Compound & Symmetry & System & Method & Remark & Result \\
\hline
Al5P2As3 & C2 & (100)-oriented surface, film thickness 4.4 Å & DFT (r2SCAN) & - & valence band maximum below the vacuum level 4.9 eV \\
Fe2CoPdNi2 & - & (100) film, about 11 Å thick (on the ordered crystal's own axes), with Au for the outermost Ni & HSE12s & - & net magnetic moment μ 1.7 Bohr magnetons per atom \\
sodium nitride NaN3 & R-3m & C_N defect (4-fold site), 1 in every 39 substituted & r2SCAN+D3(BJ)-ATM & - & calculated width of the largest electronic gap close to E_F 3.373 eV \\
intermetallic Y3Cu & P4/mmm & - & r2SCAN+SOC & - & electronic density of states near the Fermi level (within about 0.4 eV) 1.258 states/eV per atom \\
barium selenide Ba2Se3 & Cmc2_1 & - & HSE12 & - & calculated width of the largest electronic gap close to E_F 2.578 eV; calculated energy separation between the highest filled and lowest empty states 2.578 eV \\
barium lead oxide Ba3PbO4 & P4mm & - & r2SCAN+D3(BJ) & - & atomic volume 20 Å³ per atom \\
In6AlAs6Sb & R3m & - & SevenNet-l3i5 (machine-learned potential) & - & ΔH_f -0.2 eV per atom \\
YAlCO & P6_3mc & (11-20)-oriented surface, film thickness 8.6 Å & MACE-MPA-0 (machine-learned potential) & - & γ_surf 1.6 J m-2 \\
Ti2V5W5 & P3m1 & neutral W-on-Ti antisite (14-fold site), 36-atom cell & DFT (r2SCAN) & - & average outward movement of the atoms coordinating the defect site -0.004 Å; maximum host-atom displacement Δr_max 0.030 Å \\
MgIn2 & P-62m & - & OFR2 & doubtful & electronic density of states near the Fermi level (within about 0.2 eV) 0.477 states/eV per atom \\
UAl3 & Pm-3m & - & OFR2 & not the ground state & electronic density of states near the Fermi level (within about 0.4 eV) 1.027 states/eV per atom; electron spin polarization in an energy window around E_F 37.75 %; maximum local spin moment 1.993 μB \\
MgSc2GeO6 & R3 & - & DFT (r2SCAN) & - & ΔH_f -3.1 eV per atom \\
intermetallic YAgCuIn & F-43m & - & DFT (r2SCAN) & - & electronic density of states near the Fermi level (within about 0.4 eV) 0.342 states/eV per atom \\
intermetallic PdAu2Zn2 & R-3m & - & DFT (r2SCAN) & - & electronic density of states near the Fermi level (within about 0.2 eV) 0.213 states/eV per atom \\
intermetallic Ca2Cu2Ga & - & (100)-cut slab, approx. thickness 8 Å, Cd instead of the outermost Ca & DFT-PBEsol & - & electronic density of states near the Fermi level (within about 0.2 eV) 0.545 states/eV per atom \\
intermetallic Pd5Ni7 & C2/m & - & DFT-PBEsol & - & atomic volume 12 Å³ per atom \\